Crystal; System; Theory; Remark; Energy of removal at the most favourable site found, using surface ligands where any are needed [eV]
tetragonal SrTiO₃(001) with a SrO top layer, initially bare, after 14.9 HF per nm² are adsorbed; removal of one surface atom as SrF2(g), in-plane supercell area: 1.21 nm2; r2SCAN+rVV10; "not checked against measurements; a rebuilt layer, which a real surface needn't reach; an upper bound"; 4.70